Task: estimate the PBEsol ΔSCF on r2SCAN geometries result for a Mo atom (bonded to 1 O at 2.23 Å, 9 Mo at 2.65 to 3.32 Å and 1 Al at 2.71 Å; bonded to the added Al; in the electrode's outer plane) at Al on Mo's site (in the electrode's outer plane) in a stack of monoclinic HfO2(010) between Mo(110) electrodes (remark: atoms' shifts narrowly missed their lab check; one small model of the interface).
Answer: Fermi-level-referenced Mo 3d5/2 binding energy (calibrated with one measured line) 228.11 eV, Mo 3d XPS peak shift on the binding-energy scale, measured from the mean position inside the defect-free electrode -0.07 eV, initial-state part of ΔE_B(Mo 3d) w.r.t. the mean E_B of interior electrode sites with the defect absent 0.04 eV and final-state contribution to the Mo 3d core-level shift relative to the mean line inside the electrode without the defect -0.11 eV

Task: estimate the RPBE ΔSCF on r2SCAN+rVV10 geometries result for a Mo atom (in Cl4Mo; bonded to 4 Cl, and to 3 Ni of the surface) of the adsorbed product of the step MoCl5 → MoCl4* + Cl* on bare (111)-oriented nickel surface (at a coverage of 1.20/nm²) (remark: its lab check passed, but had no case like this; its calibration, in a metal, may not carry over; the product may have lower forms; about the mean of a spin-split line; less sure for a transition metal in a compound).
Answer: Mo 3d5/2 BE (vs. E_F, one-point calibration to experiment) 227.99 eV